{"compound": "pristine Mo(110) compared to a-HfO2 with a surface OH density of 6.7 per nm²", "system": "initial uptake of MoOCl4 with no inhibitor, at 10 Pa precursor", "method": "transition-state theory on optB88-vdW//r2SCAN+rVV10 (no better than guessing on published processes)", "remark": "r2SCAN+rVV10 missed its lab check on sticking probabilities; first steps on ideal surfaces, not a film's selectivity; one patch of a glass that a learned potential made; this approach missed its lab check on selectivity; uptake on HfO2 may be too low; uptake on Mo(110) may be too high", "log10 of the uptake rate on Mo(110) over that on HfO2 (250 °C)": 1.0, "log10 of the uptake rate on Mo(110) over that on HfO2 (400 °C)": 2.0}